Computed values

Within harmonic transition-state theory on RPBE//rev-vdW-DF2, the reaction SiH2* → SiH* + H* on Rh(111) (remark: further bonds break past the saddle) is found to have a log10 of the site-normalized backward rate constant in s⁻¹ at unit coverages, 300 °C of 9.1.
the reaction Al(C2H5)2Br* → Al(C2H5)2* + Br* on Al-terminated Al3Ti(110) was studied in harmonic transition-state theory on r2SCAN+rVV10//rev-vdW-DF2 (remark: the same calculation in rev-vdW-DF2 missed its lab check on barriers; only an estimate, as no saddle converged; a reactant or product has no intact minimum), where its log10 of the site-normalized backward rate constant in s⁻¹ at unit coverages, 300 °C equals 12.3.